{"formula": "Bi2MgF12", "sg": "#2", "case": "Cl-on-F substitution (site 4 of 6), 1 in 24", "xc": "PBEsol+D3", "calculated largest spacing between adjacent energy levels near the Fermi level [eV]": 5.042, "calculated energy gap between occupied and unoccupied states [eV]": 1.701}